First-principles data

Task: estimate the GGA-PBEsol result for Sn2Mg3Se2Te3 (No. 12).
Answer: ΔH_f -0.70 eV per atom

Q: What does r²SCAN give for GaSbO4 (No. 30)?
A: The ΔH_f is -1.83 eV per atom.

Task: estimate the GGA-PBEsol result for Nb3TiSi2Sn2 (No. 164) (ordered P-3m1 structure with 5% unlike-atom pairs).
Answer: ΔH_f -0.31 eV per atom

Q: What does MACE-MPA-0+D3(BJ) (machine-learned potential) give for HgAg2SiOTe3 (No. 8)?
A: The ΔH_f is -0.31 eV per atom.

Task: estimate the rev-vdW-DF2 result for Ti2WS6 (No. 12).
Answer: ΔH_f -1.19 eV per atom

Task: estimate the LDA result for CaZnCdSO6 (R3).
Answer: ΔH_f -1.75 eV per atom

Q: What does SCAN give for B8N2AsP3Sb2 (No. 5) (remark: doubtful: it includes the strain energy of another functional's geometry)?
A: The ΔH_f is -0.10 eV per atom.

Task: estimate the SCAN+rVV10 result for PdCoCaGe2 (No. 119) (remark: doubtful: it includes the strain energy of another functional's geometry).
Answer: ΔH_f -0.64 eV per atom

Q: What does MS-B86bl give for cubic perovskite BaRuO3 (Pm-3m)?
A: The ΔH_f is -1.66 eV per atom.

Task: estimate the PET-OMat-S (machine-learned potential) result for CoRu2W (No. 166).
Answer: ΔH_f 0.20 eV per atom

Q: What does LDA give for Hf2NaN3 (No. 164)?
A: The ΔH_f is -1.75 eV per atom.

Q: What does optPBE-vdW give for PdCoSn6 (R-3) (remark: doubtful: it includes the strain energy of another functional's geometry)?
A: The ΔH_f is -0.03 eV per atom.

Task: estimate the HSE result for Pb3SnCs4Br12 (No. 87).
Answer: ΔH_f -1.43 eV per atom

Task: estimate the SCAN result for Cu2Mg2Ca3As4 (No. 164) (remark: doubtful: it includes the strain energy of another functional's geometry).
Answer: ΔH_f -0.98 eV per atom

Task: estimate the HSE result for Sn4InNi2Au (No. 164).
Answer: ΔH_f -0.17 eV per atom

Q: What does GGA-PBEsol give for Ga2CuIr2CrHf2 (No. 115)?
A: The ΔH_f is -0.53 eV per atom.

Q: What does r²SCAN give for Sn3Cu3Ag4Ni2 (No. 156)?
A: The ΔH_f is 0.15 eV per atom.

Q: What does MACE-MPA-0 (machine-learned potential) give for Nb2La2CaO9 (No. 139)?
A: The ΔH_f is -3.15 eV per atom.

Q: What does GGA-PBEsol give for Bi2Cu2AuNi3 (No. 38)?
A: The ΔH_f is 0.15 eV per atom.

Q: What does SevenNet-0 (machine-learned potential) give for MgSnN2 (R-3m)?
A: The ΔH_f is -0.27 eV per atom.

Q: What does MACE-MPA-0 (machine-learned potential) give for ZnCu2Cl4 (No. 121)?
A: The ΔH_f is -0.83 eV per atom.

Q: What does GGA-PBEsol give for Al3Ga2PdMg3 (No. 189)?
A: The ΔH_f is -0.33 eV per atom.

Task: estimate the OFR2 result for Hf2Ni3Si4 (P-3m1).
Answer: ΔH_f -0.42 eV per atom

Task: estimate the r²SCAN result for B1 YSe.
Answer: ΔH_f -2.02 eV per atom